| formula | space group | theory | result |
|---|---|---|---|
| tetragonal LaRh2SnGe | P4/nmm | r2SCAN | interband ε2 (3 eV) 11; interband ε2 (5 eV) 8.7 |
| Ti2Ni2Ir2ZnAl | P-4m2 | r2SCAN | interband ε2 (0.5 eV) 35; interband ε2 (0.75 eV) 23; interband ε2 (1 eV) 20; interband ε2 (1.25 eV) 22; interband ε2 (1.5 eV) 27; interband ε2 (2 eV) 25 |
| tetragonal MgPt7Sn2P2 | I4/mmm | r2SCAN | interband ε2 (0.5 eV) 82; interband ε2 (0.75 eV) 72; interband ε2 (1 eV) 39; interband ε2 (1.25 eV) 27; interband ε2 (1.5 eV) 25; interband ε2 (2 eV) 27 |
| monoclinic Ca2Zn2Al | C2/m | r2SCAN | interband ε2 (0.5 eV) 79; interband ε2 (0.75 eV) 56; interband ε2 (1 eV) 33; interband ε2 (1.25 eV) 27; interband ε2 (1.5 eV) 24; interband ε2 (2 eV) 14 |
| orthorhombic Sr3Pd4Sb4 | Pmmm | r²SCAN+rVV10 | interband ε2 (0.5 eV) 34; interband ε2 (0.75 eV) 20; interband ε2 (1 eV) 16; interband ε2 (1.25 eV) 13; interband ε2 (1.5 eV) 12; interband ε2 (2 eV) 10 |
| cubic CrRuRhSi | F-43m | r2SCAN | interband ε2 (0.5 eV) 35; interband ε2 (0.75 eV) 17; interband ε2 (1 eV) 18; interband ε2 (1.25 eV) 18; interband ε2 (1.5 eV) 28; interband ε2 (2 eV) 28 |
| tetragonal Rh2In2Ga | P4/mbm | r2SCAN | interband ε2 (0.5 eV) 34; interband ε2 (0.75 eV) 19; interband ε2 (1 eV) 8.2; interband ε2 (1.25 eV) 7.3; interband ε2 (1.5 eV) 13; interband ε2 (2 eV) 16 |
| LaCuZn3 | P63/mmc | r2SCAN | interband ε2 (0.5 eV) 61; interband ε2 (0.75 eV) 55; interband ε2 (1 eV) 43; interband ε2 (1.25 eV) 38; interband ε2 (1.5 eV) 28; interband ε2 (2 eV) 18 |
| trigonal MgAg7Al4 | P-3m1 | r2SCAN | interband ε2 (0.5 eV) 19; interband ε2 (0.75 eV) 8.5; interband ε2 (1 eV) 8.2; interband ε2 (1.25 eV) 10; interband ε2 (1.5 eV) 17; interband ε2 (2 eV) 24 |
| monoclinic Zn2Ga7Al2 | C2/m | r2SCAN | interband ε2 (0.5 eV) 197; interband ε2 (0.75 eV) 144; interband ε2 (1 eV) 109; interband ε2 (1.25 eV) 76; interband ε2 (1.5 eV) 57; interband ε2 (2 eV) 28 |
| ScMgIrZn | F-43m | r2SCAN | interband ε2 (3 eV) 16; interband ε2 (5 eV) 11 |
| tetragonal RhCuSn4 | I4/mcm | r2SCAN | interband ε2 (3 eV) 19; interband ε2 (5 eV) 9.1 |
| Nb4Co4Si7 | I4/mmm | r2SCAN | interband ε2 (0.5 eV) 75; interband ε2 (0.75 eV) 44; interband ε2 (1 eV) 35; interband ε2 (1.25 eV) 29; interband ε2 (1.5 eV) 23; interband ε2 (2 eV) 19 |
| tetragonal Sc2Zr2Ag | I4/mmm | r2SCAN | interband ε2 (3 eV) 11; interband ε2 (5 eV) 6.4 |
| monoclinic Ca8Mg2Ag | C2/m | r2SCAN | interband ε2 (0.5 eV) 77; interband ε2 (0.75 eV) 34; interband ε2 (1 eV) 20; interband ε2 (1.25 eV) 13; interband ε2 (1.5 eV) 7.7; interband ε2 (2 eV) 4.8 |
| Zr6IrAu | I4/mmm | r2SCAN | interband ε2 (3 eV) 13; interband ε2 (5 eV) 9.1 |
| hexagonal MgAg5 | P-62m | r2SCAN | interband ε2 (0.5 eV) 35; interband ε2 (0.75 eV) 15; interband ε2 (1 eV) 15; interband ε2 (1.25 eV) 22; interband ε2 (1.5 eV) 13; interband ε2 (2 eV) 3.9 |
| Sr2Pd3InSn4 | P-4m2 | r2SCAN | interband ε2 (3 eV) 8.9; interband ε2 (5 eV) 6.0 |
| triclinic TiPd4Cu5 | P-1 | r2SCAN | interband ε2 (3 eV) 13; interband ε2 (5 eV) 5.6 |
| tetragonal Cu2Au2Sn | P4/mbm | r2SCAN | interband ε2 (3 eV) 11; interband ε2 (5 eV) 5.6 |
| tetragonal YIrPtSi2 | P4/nmm | r2SCAN | interband ε2 (3 eV) 12; interband ε2 (5 eV) 9.1 |
| monoclinic Er10Ru10C19 | Cm | r2SCAN | interband ε2 (3 eV) 15; interband ε2 (5 eV) 8.6 |
| CaPd6Sb | P4/mmm | r2SCAN | interband ε2 (0.5 eV) 31; interband ε2 (0.75 eV) 36; interband ε2 (1 eV) 38; interband ε2 (1.25 eV) 33; interband ε2 (1.5 eV) 32; interband ε2 (2 eV) 24 |
| monoclinic La2Ru2Ga2B | C2/m | r2SCAN | interband ε2 (0.5 eV) 50; interband ε2 (0.75 eV) 35; interband ε2 (1 eV) 24; interband ε2 (1.25 eV) 20; interband ε2 (1.5 eV) 20; interband ε2 (2 eV) 17 |